First-principles data

compound  theory  remark  Zr–C distance in the transition state, breaking bond [angstrom]  ν_imag of the transition state (magnitude, slab frozen) [cm^-1]  q_Bader(ads) at the TS [e]  ZPE correction to E_a,fwd [eV]
the reaction ZrCpCl3* → ZrCl3* + (Cp)* on Al-terminated D023-ZrAl3(110)  rev-vdW-DF2  DFT didn't follow the whole path  3.56  37  -1.22  -0.08